Simulation summary

MgSrB8 (#31) / MACE-MPA-0 (machine-learned potential) / shear modulus (Hill average): 80.59 GPa / Young's modulus (Hill average): 204.6 GPa
TiHf2N2O (#139) / PBEsol / volume: 11 Å³ per atom